With r²SCAN, we obtain for KCo2Se3 (space group P21/m) a maximum local magnetic moment of 2.14 μ_B, a magnetization of 0.00 T and an energy of the lowest non-ferromagnetic order relative to the ferromagnetic state of -36 meV per magnetic atom.
With r²SCAN, we obtain for C4Sc5Zr (space group No. 12) (remark: the magnetic order is undecided) a maximum local magnetic moment of 0.08 μ_B, a magnetization of 0.07 T and an unsigned degree of spin polarisation at E_F of 30 %.